With PBEsol, we obtain for a kink in the A step (close-packed, with a square microfacet) on the (111) surface of Co in Fm-3m (non-reconstructed (9 7 13) vicinal model, 6.1 Å between kinks, 8.2 Å terraces, Co site with CN = 6 for r_cut = 2.94 Å) an outward displacement from the bulk site (normal to the vicinal surface) of -0.13 Å, a mean change in its bond lengths from the bulk of -2.9 %, a centre of its occupied d states (relative to the Fermi level) of -2.03 eV and an atomic magnetic moment of 1.88 μB.